DFT results

PBEsol gives a sheet of ZnAl2Se4 (on the lattice of ZnAl2S4) an average nearest-neighbour interatomic distance of 2.365 Å, a thickness excluding van der Waals radii of 9.798 Å and an avg. 1NN shell distance (Se site) of 2.385 Å.